First-principles data

Within PET-OMat-S (machine-learned potential), orthorhombic Ag3Zn2Zr3 in Pmm2, no. 25 is found to have a formation energy of 0.00 eV per atom. Within MACE-MPA-0 (machine-learned potential), hexagonal InS2Sb in P-6m2, no. 187 is found to have a formation energy of -0.05 eV per atom. hexagonal AlGeLa in P-6m2, no. 187 was studied in DFT-PBE, where its formation energy equals -0.70 eV per atom. Within PBE+D3(BJ), ScSbSTe2 in R3m is found to have a formation energy of -0.71 eV per atom.